Al4Ga2AsP2Sb3 (space group Pm) / HSE06 (remark: doubtful: it includes the strain energy of another functional's geometry) / alloy formation enthalpy from the Pm parent compounds Ga2Al4As3Sb3 and Ga2Al4P3Sb3 2.156 meV per atom